DFT results

Formula & Space group & Functional & Modulus of rigidity (G) [GPa] & E [GPa] \\
\hline
NaRh4Si3 & P4/mmm & r2SCAN & 52.7 & 141 \\
Zr2TcAl3 & P63/mmc, No. 194 & r2SCAN & 89 & 221 \\
Sr8Hf3Ge5O24 & I41/a, No. 88 & r2SCAN & 50 & 131 \\
ScVOs2 & Fm-3m, No. 225 & r2SCAN & 119 & 307 \\